Cu₈GaAl₂(100) slab (space group P1̄), 10.6 Å thin film / vdW-DF3-opt2 / DOS within ~0.2 eV of EF 0.336 states/eV per atom
Cd₃AlGa₂As₃Se₃ (space group Cm) / PET-OMat-S (machine-learned potential) / isotropic shear modulus μ (Hill approximation) 25.13 GPa / VRH Young's modulus 64.71 GPa / highest phonon frequency at q = 0 for the cell used in the calculation 321.2 cm^-1 / ΔE_mix vs. R3m CdAlAsSe and R3m CdGaAsSe 0.640 meV per atom / Poisson's ratio νH in the Hill approximation 0.288 / isotropic aggregate VP 4.089 km/s
Y4Ga2Sn3Ge (space group Cm) / DFT-HSE06 / formation energy per atom -0.71 eV/atom
NaCl-type RuH(110) slab, 11.2 Å thin film / DFT (LDA) / DOS within ~0.2 eV of EF 0.717 states/eV per atom
Sc4Ag2CuAl (space group R-3m), (11-20) surface, 4.7 Å film / HISS / DOS within ~0.2 eV of EF 0.761 states/eV per atom
Ir₃Zn₂ (space group R3̄m) / DFT-PBEsol / compression modulus 261 GPa
CaIrO₃ (space group P6₃22), Cr substituting for Ir, 1/6 substitution / r2SCAN+rVV10 / energy of substitution -4.49 eV
L12 PtNi₃(311) slab, 4.3 Å thin film / DFT-r2SCAN (remark: doubtful) / magnetization M 0.77 Bohr magnetons per atom